Calculated properties

monoclinic HfO₂ [P2₁/c], defect pair of yttrium replacing hafnium and niobium replacing hafnium, charge +1, spin 1/2, about C1 symmetry, nucleus: Nb with 7 O at 1.88 to 2.24 Å, part of the defect, 3.71 Å from the atom with the most spin
functional: PBEsol on HSE06 geometries
net spin on the atom (in its Voronoi cell): -0.003 electrons

3C-GaP, copper replacing gallium, charge -1, spin 1/2, about C1 symmetry, nucleus: P with 1 Cu at 2.29 Å and 3 Ga at 2.33 to 2.36 Å, 2.29 Å from the atom with the most spin
functional: r2SCAN on HSE06 geometries
net spin on the atom (in its Voronoi cell): 0.098 electrons

4H-SiC, defect pair of vanadium replacing silicon and chlorine replacing carbon, 4H polytype, charge +3, spin 1/2, on the quasi-cubic site of C and the quasi-cubic site of Si, about Cs symmetry, nucleus: Si with 4 C at 1.85 to 1.94 Å and 1 V at 2.62 Å, 2.62 Å from the atom with the most spin, mean of 2 alike
functional: PBEsol on HSE06 geometries
net spin on the atom (in its Voronoi cell): 0.019 electrons

monoclinic ZrO2 [P21/c], C on O's site next to Ti on Zr's site, charge -1, spin 1/2, on the O site with 4 Zr at a mean 2.21 Å, about C1 symmetry, nucleus: Zr with 6 O at 2.04 to 2.32 Å and 1 C at 2.26 Å, 2.26 Å from the atom with the most spin
functional: DFT-HSE06
remark: this charge is never the stable one
net spin on the atom (in its Voronoi cell): 0.028 electrons
net s spin on the atom (in its PAW sphere): 0.004 electrons
net p spin on the atom (in its PAW sphere): 0.002 electrons
net d spin on the atom (in its PAW sphere): 0.012 electrons
net f spin on the atom (in its PAW sphere): 0.001 electrons

cubic Y2O3 [Ia-3], Ge on Y's site next to Si on Y's site, charge +1, spin 1/2, on the Y site with 6 O at a mean 2.28 Å and the Y site with 6 O at a mean 2.28 Å, about C1 symmetry, nucleus: Si with 4 O at 1.66 to 1.69 Å, part of the defect, 3.97 Å from the atom with the most spin
functional: DFT-HSE06
remark: this charge is never the stable one
net spin on the atom (in its Voronoi cell): 0.001 electrons

ZB InP, manganese replacing indium, charge -1, spin 5/2, about Td symmetry, nucleus: P with 4 In at 2.55 to 2.57 Å, 6.43 Å from the atom with the most spin, mean of 12 alike
functional: DFT-HSE06
net spin on the atom (in its Voronoi cell): 0.005 electrons
net s spin on the atom (in its PAW sphere): 0.001 electrons
net p spin on the atom (in its PAW sphere): 0.003 electrons

diamond cubic Si, defect pair of an interstitial chromium atom and a substitutional zinc impurity, charge +1, spin 3/2, about C3v symmetry, nucleus: Si with 4 Si at 2.34 to 2.40 Å and 1 Cr at 2.57 Å, 2.57 Å from the atom with the most spin, mean of 3 alike
functional: DD-PBE0 on HSE06 geometries
remark: may be spin-contaminated
net spin on the atom (in its Voronoi cell): 0.056 electrons

ordered Hf₀.₅Zr₀.₅O₂ [Pc], defect pair of an interstitial hydrogen atom and lanthanum replacing hafnium, polar orthorhombic phase, Hf and Zr in alternate (001) planes, charge -1, spin 1/2, about C1 symmetry, nucleus: La with 8 O at 2.23 to 2.96 Å and 1 H at 2.46 Å, part of the defect, 3.43 Å from the atom with the most spin
functional: PBEsol on HSE06 geometries
remark: this charge is never the stable one
net spin on the atom (in its Voronoi cell): 0.046 electrons

diamond-cubic Ge [Fd-3m], Cu on Ge's site, at the measured lattice, charge -1, spin 1, about C3v symmetry, nucleus: Ge with 4 Ge at 2.44 to 2.45 Å, 3.96 Å from the atom with the most spin, mean of 3 alike
functional: PBEsol on HSE06 geometries
remark: the ground state is unsure; probably depends on the cell's size; sensitive to the k-mesh
net spin on the atom (in its Voronoi cell): 0.018 electrons

cubic In₂O₃, palladium replacing indium, charge 0, spin 1/2, on the In site with 6 O at a mean 2.18 Å, about Ci symmetry, nucleus: In with 6 O at 2.14 to 2.24 Å, 3.35 Å from the atom with the most spin, mean of 2 alike, the higher in axial coupling's size of 2 such
functional: PBEsol on HSE06 geometries
net spin on the atom (in its Voronoi cell): 0.001 electrons

hexagonal La2O3 [P-3m1], F on O's site next to a vacancy of O, charge -3, spin 1, on the O site with 6 La at a mean 2.73 Å and the O site with 4 La at a mean 2.39 Å, about C1 symmetry, nucleus: La with 5 O at 2.35 to 3.01 Å and 1 F at 2.91 Å, with the most spin
functional: r2SCAN on HSE06 geometries
remark: the ground state is unsure
net spin on the atom (in its Voronoi cell): 0.372 electrons

cubic GaAs, defect pair of an arsenic monovacancy and zinc replacing gallium, charge +1, spin 1/2, about Cs symmetry, nucleus: Ga with 3 As at 2.40 to 2.41 Å, 4.24 Å from the atom with the most spin, mean of 2 alike
functional: DD-PBE0 on HSE06 geometries
remark: this charge is never the stable one
net spin on the atom (in its Voronoi cell): 0.100 electrons

low quartz (SiO₂), defect pair of zirconium replacing silicon and arsenic replacing silicon, charge 0, spin 1/2, about C1 symmetry, nucleus: Si with 4 O at 1.61 to 1.63 Å, 3.11 Å from the atom with the most spin
functional: PBEsol on HSE06 geometries
remark: this charge is never the stable one
net spin on the atom (in its Voronoi cell): 0.010 electrons

HfSiO4 [I41/amd], B on Si's site next to Ti on Hf's site, charge 0, spin 1/2, about Cs symmetry, nucleus: Ti with 8 O at 1.98 to 2.28 Å, part of the defect, 2.03 Å from the atom with the most spin
functional: PBEsol on HSE06 geometries
remark: a lower, rearranged state exists
net spin on the atom (in its Voronoi cell): -0.037 electrons

wurtzite GaN, defect pair of lithium replacing gallium and iron replacing gallium, charge -2, spin 5/2, about Cs symmetry, nucleus: Fe with 4 N at 1.88 to 2.02 Å, part of the defect and with the most spin
functional: DFT-HSE06
net spin on the atom (in its Voronoi cell): 4.107 electrons
net s spin on the atom (in its PAW sphere): 0.020 electrons
net p spin on the atom (in its PAW sphere): 0.088 electrons
net d spin on the atom (in its PAW sphere): 3.909 electrons

tetragonal SrTiO₃, palladium replacing titanium, charge -1, spin 1/2, about C1 symmetry, nucleus: Ti with 6 O at 1.80 to 2.06 Å, 3.91 Å from the atom with the most spin
functional: DD-PBE0 on HSE06 geometries
remark: some of the distortion may be the host's own
net spin on the atom (in its Voronoi cell): 0.032 electrons